According to PBEsol ΔSCF on HSE06 geometries, a Zr atom (bonded to 1 H at 1.88 Å and 8 O at 2.11 to 2.62 Å; bonded to the added H; 4.0 Å into the orthorhombic Hf0.5Zr0.5O2 from the interface) at interstitial H (charge -1; 4.2 Å into the orthorhombic Hf0.5Zr0.5O2 from the interface) in a stack of orthorhombic Hf0.5Zr0.5O2(100) on amorphous SiO2 (remark: atoms' shifts narrowly missed their lab check; one small model of the interface; the alloy is an ordered stand-in) has a XPS binding-energy shift of Zr 3d from the same atom's defect-free value of -0.53 eV, an initial-state part of the defect-induced Zr 3d BE shift (same atom, with vs. without the defect) of -0.32 eV and a Zr 3d ΔBE, final-state part (with defect minus without, same atom) of -0.21 eV.